Within scalar-relativistic MP2, an isolated pair of neutral V and Rb atoms (lowest electronic state found, relative to the separate atoms) (remark: not checked against measurements) is found to have an interaction energy (1.4 Å apart) of 24.13 eV, an interaction energy (1.5 Å apart) of 16.41 eV, an interaction energy (1.6 Å apart) of 10.99 eV and an interaction energy (1.8 Å apart) of 5.023 eV.
Within scalar-relativistic Hartree-Fock, a pair of neutral Cl and Br atoms in vacuum (ΔE = E_pair − ΣE_atom, lowest electronic state identified) (remark: not checked against measurements) is found to have an interaction energy (0.5 Å apart) of 1175.9 eV, an interaction energy (0.6 Å apart) of 653.9 eV, an interaction energy (0.7 Å apart) of 398.3 eV, an interaction energy (0.8 Å apart) of 260.3 eV, an interaction energy (0.9 Å apart) of 174.0 eV and an interaction energy (1 Å apart) of 116.0 eV.
a pair of neutral Be and Ba atoms in vacuum (ΔE = E_pair − ΣE_atom, lowest electronic state identified) was studied in scalar-relativistic PBE0 (remark: not checked against measurements), where its interaction energy (2.6 Å apart) equals 0.180 eV.
a pair of neutral P and Ni atoms in vacuum (ΔE = E_pair − ΣE_atom, lowest electronic state identified) was studied in scalar-relativistic ωB97M-V (remark: not checked against measurements), where its interaction energy (1.1 Å apart) equals 31.73 eV, its interaction energy (1.2 Å apart) equals 19.14 eV, its interaction energy (1.3 Å apart) equals 11.17 eV, its interaction energy (1.4 Å apart) equals 5.915 eV, its interaction energy (1.5 Å apart) equals 2.480 eV and its interaction energy (1.6 Å apart) equals 0.361 eV.
a pair of neutral B and W atoms in vacuum (ΔE = E_pair − ΣE_atom, lowest electronic state identified) was studied in scalar-relativistic PBE0 (remark: not checked against measurements), where its interaction energy (0.15 Å apart) equals 10801.8 eV, its interaction energy (0.2 Å apart) equals 5944.4 eV, its interaction energy (0.25 Å apart) equals 3613.1 eV, its interaction energy (0.3 Å apart) equals 2356.6 eV, its interaction energy (0.35 Å apart) equals 1599.2 eV and its interaction energy (0.4 Å apart) equals 1112.0 eV.
Within scalar-relativistic ωB97M-V, a pair of neutral Ge and Cs atoms in vacuum (ΔE = E_pair − ΣE_atom, lowest electronic state identified) (remark: not checked against measurements) is found to have an interaction energy (0.3 Å apart) of 10325.9 eV, an interaction energy (0.35 Å apart) of 7000.8 eV, an interaction energy (0.4 Å apart) of 4888.6 eV, an interaction energy (0.45 Å apart) of 3437.1 eV, an interaction energy (0.5 Å apart) of 2491.3 eV and an interaction energy (0.6 Å apart) of 1411.7 eV.
a pair of neutral Co and W atoms in vacuum (ΔE = E_pair − ΣE_atom, lowest electronic state identified) was studied in scalar-relativistic LDA (remark: not checked against measurements; lacks spin-orbit coupling, which matters here), where its interaction energy (1 Å apart) equals 124.8 eV, its interaction energy (1.1 Å apart) equals 71.12 eV, its interaction energy (1.2 Å apart) equals 39.10 eV, its interaction energy (1.3 Å apart) equals 20.02 eV, its interaction energy (1.4 Å apart) equals 8.823 eV and its interaction energy (1.5 Å apart) equals 2.366 eV.
an isolated pair of neutral Ne and V atoms (lowest electronic state found, relative to the separate atoms) was studied in scalar-relativistic MP2 (remark: not checked against measurements), where its interaction energy (2.6 Å apart) equals 0.108 eV.
Within scalar-relativistic LDA, a pair of neutral C and Se atoms in vacuum (ΔE = E_pair − ΣE_atom, lowest electronic state identified) (remark: not checked against measurements) is found to have an interaction energy (0.9 Å apart) of 53.92 eV, an interaction energy (1 Å apart) of 29.36 eV, an interaction energy (1.1 Å apart) of 13.67 eV, an interaction energy (1.2 Å apart) of 3.975 eV, an interaction energy (1.3 Å apart) of -1.812 eV and an interaction energy (1.4 Å apart) of -5.092 eV.
Within scalar-relativistic ωB97M-V, a pair of neutral Ge and Ta atoms in vacuum (ΔE = E_pair − ΣE_atom, lowest electronic state identified) (remark: not checked against measurements) is found to have an interaction energy (0.35 Å apart) of 8111.8 eV, an interaction energy (0.4 Å apart) of 5484.7 eV, an interaction energy (0.45 Å apart) of 3845.2 eV, an interaction energy (0.5 Å apart) of 2764.9 eV, an interaction energy (0.6 Å apart) of 1468.8 eV and an interaction energy (0.7 Å apart) of 803.4 eV.
an isolated pair of neutral Cu and Sb atoms (lowest electronic state found, relative to the separate atoms) was studied in scalar-relativistic r2SCAN (remark: not checked against measurements), where its interaction energy (0.7 Å apart) equals 681.8 eV, its interaction energy (0.8 Å apart) equals 418.2 eV, its interaction energy (0.9 Å apart) equals 261.6 eV, its interaction energy (1 Å apart) equals 161.8 eV, its interaction energy (1.1 Å apart) equals 99.69 eV and its interaction energy (1.2 Å apart) equals 62.04 eV.
Within scalar-relativistic r2SCAN, a pair of neutral Lu and Tl atoms in vacuum (ΔE = E_pair − ΣE_atom, lowest electronic state identified) (remark: not checked against measurements) is found to have an interaction energy (1 Å apart) of 318.5 eV and an interaction energy (1.1 Å apart) of 202.6 eV.